Calculated properties

Within r2SCAN, substitutional bismuth on the hafnium site (BiHf) (site 2 of 2) in Hf3BaN4 (No. 194) (sublattice concentration 1/18) is found to have a unit cell dimension a of 3.293 Å, a cell parameter along the c axis of 23.34 Å, a mean dopant–neighbour distance over the 6 closest atoms of 2.489 Å and a relative change in volume per atom of 1.777 %.
Within HSE06+D3, a sheet of VPO5 (P4/nmm) (1 layer) is found to have a calculated direct band gap of 3.613 eV and a hole effective mass (harmonic mean over directions) of 1.646 mₑ.
AlGa6P3As4 (No. 8) was studied in HSE06, where its calculated largest eigenvalue gap in the neighborhood of the Fermi level equals 1.838 eV and its calculated energy of the lowest unoccupied state relative to the highest occupied state equals 1.838 eV.
Within LDA, antiperovskite Sr3SnO (Pm-3m) is found to have a Voigt–Reuss–Hill shear modulus of 43.62 GPa, a Young's modulus (Voigt–Reuss–Hill average) of 104.0 GPa, a single-crystal elastic constant C11 of 112.3 GPa, a single-crystal elastic constant C12 of 28.35 GPa, a single-crystal elastic constant C44 of 44.75 GPa and a Poisson's ratio (Voigt–Reuss–Hill average) of 0.192.